DFT results

Crystal, Space group, Case, Method, Remark, Result
AlGa₅Se₆, -, sheet, vdW-DF-cx, doubtful, ionisation energy 5.77 eV
WMn2Sn, Fm-3m, -, PBE, -, Fermi-surface average of vF 2.827 10⁵ m/s
tetragonal In₄AlP₂As₃, "I4̄m2, tetragonal", "(100) surface plane, 4.2 Å slab", vdW-DF-cx, -, electron affinity 3.51 eV
TiSnS3Se, P3m1, "Br substituting for Se, 1 in 4", LDA, -, theoretical occupied-unoccupied gap 0.000 eV